First-principles data

compound  symmetry  case  functional  remark  result
pristine surface of amorphous InGaZnO4  -  surface Ga atom (bonded to 3 O, and to N of the adsorbate; 1.8 Å below the adsorbate-free surface's top heavy atom) beside intact adsorbed SiMe3(NHSiMe3), surface concentration Γ = 0.86 nm⁻²  r2SCAN on r2SCAN+rVV10 geometries  one small patch, and a learned potential made the glass; a bond of the surface opens  Bader charge of Ga (ground state) 1.82 e; Bader charge of Ga (with the core hole, counting its charge) 2.18 e
wurtzite GaN  P63mc  Ge on Ga's site, charge +1, atom: Ga with 4 N at 1.93 to 1.99 Å, 3.2 Å from the defect  r²SCAN  -  Bader charge of Ga (ground state) 1.62 e; change in the Bader charge of Ga (from the perfect crystal) 0.01 e